Calculated properties

formula, symmetry, system, functional, remark, result
AlSb, F-43m, "recoiling Al atom, bonded to 4 Sb, 144-atom cell at 0 K, kicked along [-1 0.15 0.55], 46° from pointing at a bonded neighbour, on a line that passes 1.2 Å from the Sb atom 5.0 Å ahead, one trajectory after a recoil of 20.6 eV", RPBE on r²SCAN geometries, not checked against measurements, energy stored in the relaxed damage 3.88 eV
reaction RhCl3* → RhCl2* + Cl* on Al/Rh-terminated RhAl(110) precovered with 5.9 Cl per nm², -, periodic surface cell of 1.01 square nanometres, harmonic transition-state theory on optB88-vdW//rev-vdW-DF2, "the same calculation in rev-vdW-DF2 missed its lab check on clean surfaces' barriers; an adsorbed state may be short-lived; the saddle has no imaginary mode on a rigid slab; may be too fast, as any rise to the separated fragments isn't counted", log10 of the forward rate constant in s⁻¹ (200 °C) 12.0; log10 of the forward rate constant in s⁻¹ (300 °C) 12.1; log10 of the forward rate constant in s⁻¹ (400 °C) 12.2
amorphous Ga2O3, -, "Ga atom (bonded to 5 O; 3.07 Å from the defect) at interstitial H (charge -1; as a hydroxyl; nearest metals Ga at 2.5 Å, Ga at 2.5 Å, Ga at 2.7 Å, Ga at 2.9 Å and Ga at 3.1 Å)", LAK on r²SCAN geometries, such values missed their lab check; a learned potential made the glass; metals trap two of the electrons, quadrupole coupling C_Q of ⁷¹Ga 25.2 MHz
amorphous In2O3, -, "O atom (bonded to 4 In; 2.69 Å from the defect) at interstitial H (charge -1; as H on metal; nearest metals In at 2.0 Å, In at 2.1 Å, In at 2.4 Å, In at 2.8 Å and In at 3.3 Å)", HSE06 on r²SCAN geometries, such values missed their lab check; a learned potential made the glass; usually not the lowest form at this charge, quadrupole coupling C_Q of ¹⁷O 3.35 MHz
clean p(2×2)-reconstructed Si0.5Ge0.5(100) surface with asymmetric dimers, -, "surface Si atom (bonded to 2 Si and Ge, and to O of the adsorbate; 0.7 Å below the adsorbate-free surface's top heavy atom) beside intact adsorbed iPrOH, 0.82 nm⁻² coverage", r²SCAN ΔSCF on r²SCAN+rVV10 geometries, one random arrangement of the alloy, "core-level Si 2p3/2 binding energy (from the vacuum level of the adsorbate-free surface, calibrated to one measured line) 105.05 eV; core-level Si 2p3/2 binding-energy shift (relative to the substrate's own line) 0.85 eV; initial-state part of the Si 2p3/2 shift (relative to the substrate's own line) 0.66 eV; final-state (screening) part of the Si 2p3/2 shift (relative to the substrate's own line) 0.19 eV"
(101) surface of α-cristobalite SiO2 with 4.9 Q³ silanols per nm², -, "reaction Si-O-H* + InMe3 → Si-O-InMe2* + CH4 (next cycle's ligand exchange; following O-H* + SiCl4 → O-SiCl3* + HCl and then O-SiCl3* + H2O → O-SiCl2(OH)* + HCl and then O-SiCl2(OH)* + H2O → O-SiCl(OH)2* + HCl and then O-SiCl(OH)2* + H2O → O-Si(OH)3* + HCl; the grafted Si is bonded to one O of the surface), computational cell spanning 1.63 nm^2", HSE06-D3(BJ)//r²SCAN+rVV10, r2SCAN+rVV10 missed its lab check on barriers, "activation barrier (from the adsorbed state) 0.68 eV; transition-state energy (relative to the separated reactants) -0.22 eV; reverse barrier (from the adsorbed products) 1.46 eV; overall barrier (largest rise from any state to a later one, desorption included) 0.68 eV"
MgZn7Se8, F-43m, "Ga on Zn's site, an ordered alloy, on the 24g site with 4 Se neighbours at a mean 2.46 Å", r²SCAN, -, Bader charge of the Ga atom (defect charge +1) 1.12 e
clean W(110) surface after addition of 7.1 H/nm², -, "recoil ejection of WH from the surface, WH kicked as a unit along the outward surface normal, shared ligands included, bound by 10 W-W, 2 W-H and 2 H-W bonds, W 1.07 Å below the topmost atom, 0.85 nm² supercell, T = 0 K", r²SCAN molecular dynamics, not checked against measurements, outward kinetic energy left to the W once it has escaped (estimated after a recoil of 11.43 eV) 0.53 eV; outward kinetic energy left to the W once it has escaped (estimated after a recoil of 15.06 eV) 4.16 eV
"H-terminated Ge(100)-(2×1), one H per dimer atom, after substituting Br for 1.6 H per nm²", -, "reaction H(surface) + 1/2 Br2(g) → Br(surface) + 1/2 H2(g), in-plane supercell area: 1.28 nm2", rev-vdW-DF2//r²SCAN+rVV10, r2SCAN+rVV10 missed its lab check on metals, mean reaction energy (from zero up to this coverage) -1.36 eV
bare GaAs(110), -, "surface As atom (bonded to Ga, and to N of the adsorbate; 0.1 Å above the adsorbate-free surface's top heavy atom) beside reacted NF3 (split into FN (on As and Ga) and 2 × F (on Ga)), coverage 0.74 per nm²", r²SCAN ΔSCF on r²SCAN+rVV10 geometries, "its lab check passed, but had no case like this; its calibration, in a metal, may not carry over; other products may be lower; less sure, as electrons probably drifted into a level that the hole pulls down", "core-level As 3d5/2 binding energy (from the vacuum level of the adsorbate-free surface, calibrated to one measured line) 46.46 eV"
"indium gallium oxide (amorphous, 1 In per 1 Ga)", -, "O atom (bonded to 3 In and 1 Ga; 3.22 Å from the defect) at an O vacancy (charge +2; the missing O was bonded to 3 In and 1 Ga; nearest metals In at 2.1 Å, Ga at 2.2 Å, In at 2.3 Å, In at 2.6 Å and Ga at 3.4 Å)", r²SCAN, such values missed their lab check; a learned potential made the glass, quadrupole coupling C_Q of ¹⁷O 4.12 MHz; field-gradient asymmetry η 0.35
rutile germanium(IV) oxide, -, "Ni_Ge center, charge -2, spin 1, about D2h symmetry, nucleus: Ni with 6 O at 1.99 to 2.01 Å, part of the defect and with the most spin", PBEsol on HSE06 geometries, not checked against measurements, quadrupole coupling eQVzz/h of ⁶¹Ni -4.57 MHz
"hydroxylated monoclinic ZrO2(-111) with 2.3 terminal OH, 2.3 bridging OH and 2.3 H2O per nm²", -, "reaction O-H* + ZrCp(NMe2)3 → O-Zr(C5H5)(NMe2)2* + HNMe2 (first ligand exchange), 1.33 nm² simulation cell", RPBE//r²SCAN+rVV10, not checked against measurements, "adsorption energy before reaction (negative if bound) 0.57 eV; reaction energy (from the separated reactants to the separated products) -0.29 eV; reaction energy (from the separated reactants to the separated products, at the best site found) -0.14 eV; reaction energy (from the separated reactants to the adsorbed products, before desorption) 1.01 eV"
amorphous sp²-bonded BN, -, "reaction B-N + HCl → B-Cl + H-N of one molecule with one B-N bond, at one 1.51 Å bond picked for a low product, with the attacked B bonded to 3 N, and the leaving N to 3 B at angles of 105° and 135° to the bond, in the product", r²SCAN+rVV10, the glass is a bond-switching model; the molecule splits at another bond first, Bader charge of the attacked B 2.22 e; Bader charge of the leaving N -1.91 e; Bader charge of the molecule's Cl -0.74 e; Bader charge of the transferred H 0.42 e
gaseous WF5(NH2), -, name: amidopentafluorotungsten, G0W0@ωB97X-D3(BJ)//ωB97X-D3(BJ), not checked against measurements, "binding energy of occupied level 13 (counted from the highest, with levels of like energy grouped) 36.5 eV; binding energy of occupied level 14 (counted from the highest, with levels of like energy grouped) 37.4 eV"
polar o-phase (Pca21) HfO2 containing uncompensated O vacancies at a site concentration of 3.12%, -, "lattice-matched to the (111) plane of the polar phase at 0% biaxial strain, in its own lowest-energy orientation, Hf32O62 supercell", HSE06 on r²SCAN+rVV10 geometries, not checked against measurements, highest filled level relative to the polar Pca21 film's (aligned at the anions) 0.00 eV; lowest empty level relative to the polar Pca21 film's (aligned at the anions) 0.00 eV
cleavage of the Sc–N bond by aqueous F⁻ in the Sc(OH)F(H2O)-NHSc(OH)2(H2O) cluster model of ScN, -, "with 3 extra explicit water molecules and 1 M etchant, route where the new group first attaches to the metal", LC-ωPBE-D3(BJ)/SMD//B3LYP-D4, "this method missed its lab check; the metal has fewer neighbors than in many solids, so may react far more easily than its film; the metal may hold too few waters; ωB97M-V's barriers on metals are below measured ones; forms with a further bridge, which can be much lower, were left out", "Gibbs energy barrier at 25 °C (largest rise from the reactants or any minimum reached first) 49.0 kJ/mol; log10 of the Eyring rate per bond in s⁻¹ (25 °C, 1 mol/L of etchant) 4.2"
"indium gallium oxide (amorphous, 2 In per 1 Ga)", -, "In atom (bonded to 5 O and 1 H; to 6 O without the defect; 2.21 Å from the defect) at an O vacancy holding two H (charge 0; as two H on metals; the missing O was bonded to 4 In; nearest metals In at 2.2 Å, In at 2.2 Å, In at 2.3 Å, In at 2.4 Å and Ga at 3.7 Å)", LAK on r²SCAN geometries, "such values missed their lab check, which had only other elements; a learned potential made the glass", quadrupole coupling C_Q of ¹¹⁵In -172 MHz
reaction SiCl2OC(CH3)(CHC(CH3)(O))* → SiClOC(CH3)(CHC(CH3)(O))* + Cl* on Sc/Si-terminated ScSi(010) (axes c < a < b), -, -, optB88-vdW//rev-vdW-DF2, the same calculation in rev-vdW-DF2 missed its lab check, activation barrier from the adsorbed reactant 0.08 eV
S on N's site with added H near the interface of Al2O3 on GaN(0001), -, "in the GaN, 4.1 Å away from interface 1 with Al2O3, gallium face (0001)", HSE, one site in one model; its depth differs with its charge; this method missed its lab check, transition level above valence band of GaN (+2/0) 2.82 eV
amorphous In-Zn oxide (In:Zn = 5:1), -, "In atom (with a share of the trapped electrons; neighbours O at 2.11, 2.16, 2.34 and 2.53 Å; nearest metal In at 3.01 Å; 1.76 Å from the defect) at an O vacancy (charge 0; the missing O was bonded to 3 In; nearest metals In at 1.8 Å, In at 1.9 Å, In at 2.4 Å, Zn at 3.0 Å and In at 3.8 Å)", r²SCAN, "such values missed their lab check, which had only other elements; a learned potential made the glass; the sign means little, as η is near 1", quadrupole coupling C_Q of ¹¹⁵In -295 MHz; field-gradient asymmetry η 0.91
reaction Sc(Me-amd)Cp2* → Sc(cyclo[CCHCHCHCH])(Me-amd)(Cp)* + H* on Al/Sc-terminated Al3Sc(111) precovered with 2.0 (Cp) per nm², -, "2.03 nm² cell, Me-amd: N,N'-dimethylacetamidinate", harmonic transition-state theory on RPBE//rev-vdW-DF2, "may be too fast, as any rise to the separated fragments isn't counted; the reactant is unbound in this method, so this means little", log10 of the forward rate constant in s⁻¹ (200 °C) -4.2; log10 of the forward rate constant in s⁻¹ (300 °C) -1.3; log10 of the forward rate constant in s⁻¹ (400 °C) 0.7
a-In–Ga–Zn–O with cation ratio In:Ga:Zn = 1:1:2, -, "O atom (bonded to 1 In, 1 Ga and 2 Zn; 3.74 Å from the defect) at an O vacancy (charge +2; the missing O was bonded to 1 Ga and 3 Zn; nearest metals Zn at 1.7 Å, Zn at 2.4 Å, Ga at 2.4 Å, Zn at 3.0 Å and Ga at 3.3 Å)", r²SCAN, such values missed their lab check; a learned potential made the glass; includes a lasting rearrangement of the glass, quadrupole coupling C_Q of ¹⁷O -3.07 MHz; field-gradient asymmetry η 0.83
nucleophilic cleavage of the Si–Br bond in Si(SiH3)3–Br (a cluster model for Si following a halogen etch) by the F⁻ anion in aqueous media, -, "2 added explicit waters, c(etchant) = 1 mol/L, along the associative path", PBE0-D3(BJ)/SMD//B3LYP-D4, this method missed its lab check, "Gibbs energy of the reactant complex relative to the separated reactants (25 °C) 32.8 kJ/mol; Gibbs energy of the intermediate relative to the separated reactants (adduct, 25 °C) -37.4 kJ/mol; Gibbs energy of the product complex relative to the separated reactants (25 °C) -47.5 kJ/mol"
interstitial H near the interface of Al2O3 on Ge(001), -, "2.2 Å into the Ge from interface 2, the lower (001) face of Ge against Al2O3, bonded to 1 O at charge +1, bonded to 1 Ge at charge -1, Fermi level at the VBM of Ge, against H2 molecules", r²SCAN, one site in one model; its depth differs with its charge; not checked against measurements, formation energy (charge +1) -0.12 eV
the gas-phase silylation Sc(Me-amd)Cp2 + SiH4 → Sc(Me-amd)(SiH3)Cp + CpH, -, "Me-amd: N,N'-dimethylacetamidinate", ωB97M-V//ωB97X-D3(BJ), not checked against measurements, reaction enthalpy at 298 K 185.6 kJ/mol; Gibbs energy of reaction at 100 °C and 1 bar 168.0 kJ/mol; Gibbs energy of reaction at 200 °C and 1 bar 163.5 kJ/mol; Gibbs energy of reaction at 300 °C and 1 bar 159.0 kJ/mol; Gibbs energy of reaction at 400 °C and 1 bar 154.5 kJ/mol
amorphous In-Ga oxide (In:Ga = 1:5), -, "Ga atom (neighbours O at 1.90, 1.93, 1.94 and 1.99 Å; H at 1.67 Å; nearest metal Ga at 2.94 Å; 1.67 Å from the defect) at an O vacancy holding two H (charge 0; as two H on metals; the missing O was bonded to 3 Ga; nearest metals Ga at 2.0 Å, Ga at 2.1 Å, Ga at 2.5 Å, Ga at 3.4 Å and In at 3.5 Å)", r²SCAN, not checked against measurements; a learned potential made the glass; with the core hole its sign may differ, initial-state Ga 1s binding-energy shift (relative to its element's mean in the defect-free film) 0.48 eV; initial-state Ga 1s binding-energy shift (relative to the same atom without the defect) -0.37 eV
one water molecule incorporated either molecularly or dissociatively (two OH) in amorphous InGaO of composition In:Ga = 3:1, -, "at a site beside a void where it rests at charge 0 as two hydroxyls, with O bonded to In at 2.06 Å, In at 2.16 Å, and O bonded to In at 2.17 Å, In at 2.21 Å", HSE06 (relaxed in HSE06), "a learned potential made the glass; not checked against measurements, and a related check on crystals missed; one site in one model; includes a lasting rearrangement of the glass", energy as two hydroxyls less that as the whole molecule -0.55 eV
β-Si3N4(0001) passivated by 6.0 NH2 and 6.0 NH per nm², -, "etch step (*N)2(*NH)Si(NH2) + HF(g) + MeOH(g) → (*N)2(*NH)SiF + CH3OH(g) + NH3(g) (HF replacing NH2, with MeOH as the proton's relay), in-plane supercell area: 1.50 nm2", transition-state theory on RPBE//r²SCAN+rVV10, r2SCAN+rVV10 missed its lab check on barriers; other bonds change too, "log10 of the rate constant of crossing the barrier in s⁻¹ (from the adsorbed state, 25 °C) -11.7; log10 of the rate constant of crossing the barrier in s⁻¹ (from the adsorbed state, 250 °C) -1.0; log10 of the rate constant of crossing the barrier in s⁻¹ (from the adsorbed state, 600 °C) 4.7"
Ga3AlP4, P-43m, "S_P center, ordered alloy", HSE06 + a hydrogenic model with r²SCAN's band mass, this method missed its lab check, transition level above valence band (+1/0) 2.25 eV; transition level below conduction band (+1/0) 0.04 eV
zinc blende ZnS, -, "Rh_Zn center, using elemental reference phases for the atomic chemical potentials", HSE, a hybrid suits this metal reservoir poorly; not checked against measurements, formation energy with Fermi level in mid gap 2.13 eV; most stable charge with Fermi level in mid gap 0.00 e; formation energy with Fermi level at valence band top (charge +1) 1.65 eV; formation energy with Fermi level at valence band top (charge 0) 2.13 eV; formation energy with Fermi level at valence band top (charge -1) 4.47 eV
platinum (Pt), Fm-3m, Mo substituting for Pt at the (111) coherent twin boundary, PBEsol on r²SCAN geometries, not checked against measurements; the reference site may not be converged, "segregation energy (on the site nearest the fault plane, negative if bound) -0.061 eV"